Simulation summary

compound & symmetry & case & method & heat-carrier mean free path (median) [nm] & v_median of heat-carrying phonons [km s⁻¹] & median phonon lifetime (heat-carrying modes) [ps] \\
\hline
Be2BO3F & R-3c & evaluated at temperature T = 600 K & r2SCAN meta-GGA & 3.0 & 4.8 & 0.66 \\
ZrSe2 & P63mc & at 600 K & r2SCAN+rVV10 & 22 & 2.6 & 6.0 \\
Cu2Al3 & P-3m1 & at 300 K & r2SCAN meta-GGA & 26 & 3.5 & 6.7 \\
hafnium trisulfide (HfS3) & P21/m & evaluated at temperature T = 600 K & r2SCAN+rVV10 & 43 & 2.5 & 14 \\
niobium dioxide (NbO2) & C2/m & evaluated at temperature T = 600 K & r2SCAN meta-GGA & 22 & 3.0 & 5.2 \\
β-FeP4 & C2/c & at 300 K & r2SCAN meta-GGA & 120 & 4.6 & 24 \\
perovskite calcium hafnium sulfide & - & evaluated at temperature T = 300 K & r2SCAN meta-GGA & 34 & 2.4 & 11 \\
ScLuRb2S4 & P-3m1 & evaluated at temperature T = 300 K & r2SCAN+rVV10 & 22 & 2.2 & 12 \\
KHC3O2 & P21/c & evaluated at temperature T = 300 K & r2SCAN meta-GGA & 7.1 & 2.0 & 3.1 \\
tetragonal AgTmTe2 & - & evaluated at temperature T = 300 K & r2SCAN+rVV10 & 34 & 1.6 & 20 \\
hexagonal LaCl3 & P63/m & at 600 K & r2SCAN+rVV10 & 8.8 & 2.1 & 3.4 \\
CrVO4-type indium phosphate & - & evaluated at temperature T = 300 K & r2SCAN meta-GGA & 53 & 3.2 & 16 \\
PtKIO6 & P312 & evaluated at temperature T = 600 K & r2SCAN meta-GGA & 14 & 2.8 & 5.7 \\
ZrP2S7 & Fddd & at 600 K & r2SCAN+rVV10 & 22 & 2.1 & 8.4 \\
ReDy3O7 & C2221 & evaluated at temperature T = 300 K & r2SCAN meta-GGA & 33 & 2.7 & 12 \\
β-Y2NCl3 & C2/m & evaluated at temperature T = 300 K & r2SCAN meta-GGA & 23 & 2.4 & 8.9 \\
Rb2MoS4 & Pnma & at 300 K & r2SCAN+rVV10 & 7.4 & 1.7 & 4.2 \\
ScMgYS4 & Imma & evaluated at temperature T = 300 K & r2SCAN meta-GGA & 110 & 2.9 & 34 \\
CdCu2GeSe2S2 & C2 & evaluated at temperature T = 300 K & r2SCAN meta-GGA & 140 & 2.3 & 53 \\
BaTiSi3O9 & P-6c2 & at 600 K & r2SCAN meta-GGA & 2.6 & 2.6 & 1.3 \\
MnCo3Se4 & P-43m & evaluated at temperature T = 600 K & r2SCAN meta-GGA & 37 & 1.9 & 15 \\
calcium thiogallate (CaGa2S4) & Cccm & evaluated at temperature T = 300 K & r2SCAN meta-GGA & 20 & 2.7 & 6.5 \\
MnCoNiF6 & P42nm & evaluated at temperature T = 300 K & r2SCAN+U & 20 & 2.8 & 6.1 \\
perovskite TcCaO3 & - & evaluated at temperature T = 300 K & r2SCAN meta-GGA & 36 & 3.7 & 8.1 \\